Computed values

Within TPSS, a Se-on-As substitution (Se_As) in ordered InP0.75As0.25 [Pmm2] (1 out of 4) (remark: doubtful: it includes the strain energy of another functional's geometry) is found to have a substitution energy of 0.1 eV.
A Ti-on-Sc substitution (Ti_Sc) (next to 2 Hf, 9 Sc and 1 Zr) in Sc8Hf2Zr [P-1] (1 out of 24) was studied in SOGGA11 (remark: doubtful: it includes the strain energy of another functional's geometry), where its substitution energy equals 0.2 eV.
A Si-on-C substitution (Si_C) (next to 5 Nb and 1 Ti) in TiNb2WC2 [Pm] (1 out of 8) was studied in r2SCAN, where its substitution energy equals 3.5 eV.
A Hg-on-Ag substitution (Hg_Ag) in Ca5Ag2Cd [Fmmm] (1 out of 8) was studied in optB88-vdW (remark: doubtful: it includes the strain energy of another functional's geometry), where its substitution energy equals -0.5 eV.
Within r2SCAN+D3(BJ)-ATM, a F-on-O substitution (F_O) (next to 2 Sn and 2 Zn) in Zn4HfSnO8 [P2/m] (1 out of 16) is found to have a substitution energy of 0.9 eV.
Within MACE-MPA-0 (machine-learned potential), a Sr-on-La substitution (Sr_La) in LaIr2Al3 [P6/mmm] (1 out of 6) is found to have a substitution energy of 1.2 eV.
A Hf-on-Sc substitution (Hf_Sc) (site 4 of 4) in YSc4AlN6 [Pm] (1 out of 16) was studied in r2SCAN+rVV10 (remark: doubtful: it includes the strain energy of another functional's geometry), where its substitution energy equals -0.3 eV.
Li substituting for Ag (next to 11 Ag and 1 As) in Ag8As [I4/mmm] (1 in 24) was studied in r2SCAN, where its substitution energy equals -0.6 eV.
A C-on-S substitution (C_S) in tin(IV) sulfide (SnS2) [I41/amd] (1 out of 16) was studied in r2SCAN, where its substitution energy equals 5.3 eV.
A Zn-on-Si substitution (Zn_Si) in Hf5Si3 [P63/mcm] (1 out of 12) was studied in MACE-MPA-0 (machine-learned potential), where its substitution energy equals 1.7 eV.
Within r2SCAN+SOC, a Zn-on-Al substitution (Zn_Al) (14-fold site) in IrCuAl2 [Cmme] (1 out of 24) (remark: doubtful: it includes the strain energy of another functional's geometry) is found to have a substitution energy of 0.5 eV.
Cr substituting for Ti (next to 10 Pd and 4 Ti) in Ti3Pd5 [P4/mmm] (1 in 12) was studied in TM, where its substitution energy equals 1.8 eV.